{"compound": "Ta4Ni", "space_group": "I4/m", "method": "SevenNet-0 (machine-learned potential)", "remark": "doubtful: it relaxed to a cell whose proportions differ from the given one's by over 8%", "C44 [GPa]": 38.70, "νH": 0.428, "polycrystalline longitudinal sound velocity [km s⁻¹]": 3.968, "transverse elastic wave velocity in the polycrystal [km s⁻¹]": 1.403, "Debye characteristic temperature from elastic data [K]": 184.9}
{"compound": "Sn4CaSe5", "space_group": "R-3m, no. 166", "method": "PET-OMat-S (machine-learned potential)", "C44 [GPa]": 38.67, "νH": 0.276, "polycrystalline longitudinal sound velocity [km s⁻¹]": 3.816, "transverse elastic wave velocity in the polycrystal [km s⁻¹]": 2.123, "Debye characteristic temperature from elastic data [K]": 232.4}
{"compound": "BeNa2GeP2", "space_group": "P3m1, no. 156", "method": "SevenNet-l3i5 (machine-learned potential)", "C44 [GPa]": 7.10, "νH": 0.305}
{"compound": "Sc4Ag2AuAl", "space_group": "R-3m", "method": "SevenNet-0 (machine-learned potential)", "C44 [GPa]": 10.20, "νH": 0.427, "polycrystalline longitudinal sound velocity [km s⁻¹]": 3.845, "transverse elastic wave velocity in the polycrystal [km s⁻¹]": 1.375, "Debye characteristic temperature from elastic data [K]": 171.6}
{"compound": "Sc2Rh4Pd2B", "space_group": "I4/mmm", "method": "MACE-MPA-0 (machine-learned potential)", "C44 [GPa]": 67.22, "νH": 0.332, "polycrystalline longitudinal sound velocity [km s⁻¹]": 5.358, "transverse elastic wave velocity in the polycrystal [km s⁻¹]": 2.687, "Debye characteristic temperature from elastic data [K]": 366.1}
{"compound": "CuBa2O2F", "space_group": "R-3m, no. 166", "method": "SevenNet-0 (machine-learned potential)", "C44 [GPa]": 14.02, "νH": 0.403, "polycrystalline longitudinal sound velocity [km s⁻¹]": 3.450, "transverse elastic wave velocity in the polycrystal [km s⁻¹]": 1.389, "Debye characteristic temperature from elastic data [K]": 165.8}
{"compound": "Al2In4N3As3", "space_group": "P3m1, no. 156", "method": "MACE-MPA-0 (machine-learned potential)", "C44 [GPa]": 29.55, "νH": 0.354, "Vickers hardness (empirical model) [GPa]": 4.060, "polycrystalline longitudinal sound velocity [km s⁻¹]": 4.691, "transverse elastic wave velocity in the polycrystal [km s⁻¹]": 2.230, "Debye characteristic temperature from elastic data [K]": 275.3}
{"compound": "GaRuF6", "space_group": "R-3, no. 148", "method": "r2SCAN", "C44 [GPa]": 66.21, "maximum local spin moment [μ_B]": 0.734, "νH": 0.181, "polycrystalline longitudinal sound velocity [km s⁻¹]": 4.462, "transverse elastic wave velocity in the polycrystal [km s⁻¹]": 2.784, "Debye characteristic temperature from elastic data [K]": 400.1}
{"compound": "KInBr3", "space_group": "R-3", "method": "SevenNet-l3i5 (machine-learned potential)", "C44 [GPa]": 4.75, "νH": 0.355, "polycrystalline longitudinal sound velocity [km s⁻¹]": 2.504, "transverse elastic wave velocity in the polycrystal [km s⁻¹]": 1.185, "Debye characteristic temperature from elastic data [K]": 118.5}
{"compound": "Mn2CSb", "space_group": "P6_3/mmc, no. 194", "method": "PET-OMat-S (machine-learned potential)", "C44 [GPa]": 17.84, "νH": 0.361}
{"compound": "Co4PdCu", "space_group": "P-6", "method": "PET-OMat-S (machine-learned potential)", "C44 [GPa]": 63.37, "νH": 0.323, "polycrystalline longitudinal sound velocity [km s⁻¹]": 5.402, "transverse elastic wave velocity in the polycrystal [km s⁻¹]": 2.763, "Debye characteristic temperature from elastic data [K]": 404.5}
{"compound": "ZrPdGe2", "space_group": "P4/nmm", "method": "MACE-MPA-0 (machine-learned potential)", "C44 [GPa]": 85.86, "νH": 0.254, "polycrystalline longitudinal sound velocity [km s⁻¹]": 5.215, "transverse elastic wave velocity in the polycrystal [km s⁻¹]": 2.994, "Debye characteristic temperature from elastic data [K]": 380.9}
{"compound": "InAlPBi", "space_group": "P3m1, no. 156", "system": "fixed InAlPSb cell", "method": "r2SCAN", "C44 [GPa]": 20.44, "νH": 0.318, "polycrystalline longitudinal sound velocity [km s⁻¹]": 4.208, "transverse elastic wave velocity in the polycrystal [km s⁻¹]": 2.175, "Debye characteristic temperature from elastic data [K]": 240.1}
{"compound": "AlLiCs2H6", "space_group": "Fm-3m, no. 225", "method": "PBEsol", "C44 [GPa]": 30.37, "median optical excitation energy [eV]": 6.236, "νH": 0.346}
{"compound": "Zn2CdMgO4", "space_group": "P3m1, no. 156", "method": "MACE-MPA-0 (machine-learned potential)", "C44 [GPa]": 26.65, "νH": 0.366, "polycrystalline longitudinal sound velocity [km s⁻¹]": 5.468, "transverse elastic wave velocity in the polycrystal [km s⁻¹]": 2.514, "Debye characteristic temperature from elastic data [K]": 354.9}
{"compound": "MgZrCd", "space_group": "P4/nmm", "method": "PET-MAD-S 1.6 (machine-learned potential)", "remark": "doubtful: it relaxed to a cell whose proportions differ from the given one's by over 8%", "C44 [GPa]": 55.39, "νH": 0.360, "polycrystalline longitudinal sound velocity [km s⁻¹]": 3.839, "transverse elastic wave velocity in the polycrystal [km s⁻¹]": 1.798, "Debye characteristic temperature from elastic data [K]": 215.8}
{"compound": "Zn4MgS4Te", "space_group": "I-4m2, no. 119", "method": "MACE-MPA-0 (machine-learned potential)", "C44 [GPa]": 29.73, "νH": 0.328, "polycrystalline longitudinal sound velocity [km s⁻¹]": 4.688, "transverse elastic wave velocity in the polycrystal [km s⁻¹]": 2.374, "Debye characteristic temperature from elastic data [K]": 280.8}
{"compound": "MnFe2PtPd2", "space_group": "P4mm", "method": "MACE-MPA-0 (machine-learned potential)", "C44 [GPa]": 98.44, "maximum zone-centre vibrational frequency of the computational cell [1/cm]": 230.6, "νH": 0.313, "polycrystalline longitudinal sound velocity [km s⁻¹]": 4.837, "transverse elastic wave velocity in the polycrystal [km s⁻¹]": 2.524, "Debye characteristic temperature from elastic data [K]": 345.6}
{"compound": "ZrTlAg3S4", "space_group": "P-43m, no. 215", "method": "PBEsol", "C44 [GPa]": 1.93, "νH": 0.431, "polycrystalline longitudinal sound velocity [km s⁻¹]": 3.067, "transverse elastic wave velocity in the polycrystal [km s⁻¹]": 1.069, "Debye characteristic temperature from elastic data [K]": 122.1}
{"compound": "Al2Cu3AgCo2", "space_group": "R3m, no. 160", "method": "SevenNet-l3i5 (machine-learned potential)", "C44 [GPa]": 21.59, "νH": 0.401, "polycrystalline longitudinal sound velocity [km s⁻¹]": 4.530, "transverse elastic wave velocity in the polycrystal [km s⁻¹]": 1.843, "Debye characteristic temperature from elastic data [K]": 266.6}
{"compound": "ZnGeF6", "space_group": "P-31c, no. 163", "method": "SevenNet-0 (machine-learned potential)", "C44 [GPa]": 33.07, "νH": 0.197, "polycrystalline longitudinal sound velocity [km s⁻¹]": 4.275, "transverse elastic wave velocity in the polycrystal [km s⁻¹]": 2.627, "Debye characteristic temperature from elastic data [K]": 372.1}
{"compound": "Cd6MgSe5Te2", "space_group": "R3m, no. 160", "method": "PET-OMat-S (machine-learned potential)", "C44 [GPa]": 13.02, "νH": 0.338, "polycrystalline longitudinal sound velocity [km s⁻¹]": 3.441, "transverse elastic wave velocity in the polycrystal [km s⁻¹]": 1.701, "Debye characteristic temperature from elastic data [K]": 180.3}
{"compound": "AlCo2Ti", "space_group": "P4/mmm, no. 123", "method": "r2SCAN", "remark": "doubtful: differences from other cells or methods may come from unequal k-meshes, smearings or other settings", "C44 [GPa]": 107.9}